Calculated properties

compound, space group, system, method, electron affinity (EA) [eV]
cubic CsBaIrH6(110) slab, No. 216, 11.7 Å film, WC, 1.37